Computed values

At the optB88-vdW level, β-PbO (initially orthorhombic Pca2_1) shows an E_f of -1.26 eV/atom. Measurements on it find a formation enthalpy of -218.1 kJ/mol, or -1.13 eV/atom (massicot, 298.15 K).

At the PBE+D3(BJ) level, monoclinic HfPtS₄ (P2/m) (uniaxially strained by -1.6% along [001]) shows an effective mass of electrons of 0.43 m_0.

At the r2SCAN level, monoclinic ordered Cd₀.₇₅Zn₀.₂₅Se₀.₅Te₀.₅ (Cm) (uniaxially strained by -3% along [001]) shows an average volume per atom of 29.9 A^3/atom.

At the PBE level, rhombohedral MnFeC₂O₆ (R3̄) (+1.5% isotropic strain within the (0001) plane) shows a perpendicular strain ε⊥ along the (0001) normal of -1.524 %.

According to r2SCAN, Al4PAsSb2 (Cm) (+2% biaxial strain in the (100) plane) has a lowest optical-branch frequency at the BZ center (negative for an imaginary mode) of 67.19 cm^-1.

At the PBEsol level, rhombohedral NaInO₂ (R3̄m) shows a lowest optical-branch frequency at the BZ center (negative for an imaginary mode) of -112.9 cm^-1.

According to MACE-MPA-0 (machine-learned potential), trigonal InGa₂N₂As (P3m1) has a lowest optical-branch frequency at the BZ center (negative for an imaginary mode) of 67.46 cm^-1.

According to PET-OMat-S (machine-learned potential), rhombohedral AgFeC₂O₆ (R3̄) (remark: not the ground state) has a single-crystal elastic constant C44 of 17.42 GPa.